CsCl-type CsI(110) surface in Pm-3m, 19.1 Å thick film by PBE0@PBE → electron affinity 0.83 eV [experiment: CsI (Pm-3m): electron affinity = 0.1 eV]
orthorhombic PtNiSi2(010) surface in Pmn2_1, 16.2 Å thick film by PET-OMat-S (machine-learned potential) → surface energy 1.59 J/m²
demicheleite-(Cl) (BiSCl), V(S) (q = 0), 24-atom simulation cell, with respect to the elemental phases by PBE+D3(BJ) → defect formation energy 1.74 eV
orthorhombic ThAu2Al2 in Cmme, Cd(Au) (5-fold site), substituted fraction x = 1/12 by PET-MAD-S 1.6 (machine-learned potential) → substitution energy 1.67 eV
trigonal HfSnS4 in P-3m1, In(Sn), substituted fraction x = 1/4 by HSEsol (remark: doubtful: the moment doesn't fit the electron count, so bands are partly filled on this k-mesh) → theoretical widest gap near the Fermi level 1.343 eV, theoretical gap between filled and empty levels 0.000 eV, net spin moment of the cell 0.500 μB, largest spin moment on one atom 0.070 μB
orthorhombic W2C(010) surface, 6.0 Å thick film by DFT (PBEsol) → density of states within about 0.2 eV of the Fermi level 0.648 states/eV per atom
Al4N2SbP in Pm by DFT-LDA → theoretical band gap 0.00 eV
SnSiO4 in C2221, (110) surface, 5.1 Å film by DFT (PBEsol) → ionization potential 8.26 eV
Si3H in P-3m1, sheet, 2 layers by rev-vdW-DF2 → ionization potential 4.82 eV
C11b WSi2, W(Si) (q = 0), -0.5% biaxial (001) strain, 27-atom supercell, W-rich conditions by DFT-LDA (remark: doubtful: it includes the strain energy of another functional's geometry) → defect formation energy 3.40 eV
monoclinic ordered Si0.5Ge0.5 in Cm, V(Si) (q = 0) (site 6 of 6), 36-atom supercell, Ge-rich conditions by DFT-LDA → defect formation energy 2.48 eV
hexagonal Mg3Au(0001) surface in P6_3/mmc, 17.0 Å thick film by DFT (PBE) → surface energy 0.87 J/m²